Simulation summary

columbite CaNb2O6
functional: r2SCAN
remark: doubtful
electron band mass: 5.88 m0

tetragonal Ba2Sr2Se3Te [I4/mmm], at p = 8 GPa
functional: GLLB-SC
electron band mass: 0.36 m0

tetragonal RhSi4O10 [P4/ncc]
functional: LDA+U
remark: doubtful
electron band mass: 3.40 m0

rhombohedral Pb2Hf7O16 [R-3]
functional: PBEsol
electron band mass: 0.78 m0

monoclinic LiAlSiGeO6 [P2]
functional: r2SCAN
electron band mass: 0.52 m0

spinel CdIn2O4 [Fd-3m], at 4 GPa
functional: HSE06
electron band mass: 0.23 m0

tetragonal CsInSe [P4/nmm]
functional: SCAN
electron band mass: 0.49 m0

tetragonal Zn2HgS2Te [I-4m2], at p = 1.5 GPa
functional: HSE06
electron band mass: 0.13 m0

monoclinic MgSn2I6 [C2/m]
functional: rev-vdW-DF2
electron band mass: 0.42 m0

Al3GaSe6 [Cm], +1.5% biaxial strain in the (001) plane
functional: HSE06
remark: doubtful
electron band mass: 0.42 m0

ZnAl2O4 spinel [Fd-3m]
functional: LDA
electron band mass: 0.35 m0

Ca2SiS4 [P21/m], on the lattice of Sr2SiS4
functional: PBEsol
electron band mass: 0.85 m0

monoclinic MgCd2Te3 [C2], sheared by +4.5% between the [100] and [010] axes
functional: PBEsol
electron band mass: 0.07 m0

monoclinic CsGaSe3 [Cc]
functional: r2SCAN
remark: doubtful
electron band mass: 0.99 m0

tetragonal BaSrW2O8 [I-4]
functional: GAM
remark: doubtful
electron band mass: 2.35 m0

orthorhombic Be3ZnTe3S [Ima2]
functional: r2SCAN
electron band mass: 0.28 m0

triclinic C4H12I6O4Ta2 [P-1]
functional: r²SCAN+D3(BJ)
remark: doubtful
electron band mass: 6.06 m0

HfSn3S7Se [R3m]
functional: TASK
electron band mass: 0.43 m0

triclinic Li2BeSiTe4 [P1], +4.5% (001) biaxial strain
functional: r2SCAN
remark: doubtful
electron band mass: 0.53 m0

orthorhombic KAgO2 [Pmmm], -3% (001) biaxial strain
functional: TASK
electron band mass: 0.98 m0

trigonal Sr2CN2F2 [P-3m1]
functional: PBEsol
electron band mass: 0.61 m0

orthorhombic RbKC2O2 [Cmcm], [010] axis strained uniaxially by +1.5%
functional: r2SCAN
electron band mass: 0.65 m0

rhombohedral KHI2 [R-3m]
functional: BEEF-vdW
electron band mass: 0.43 m0

monoclinic Bi3SbO2S4 [Cm], at p = 3 GPa
functional: LDA
electron band mass: 0.26 m0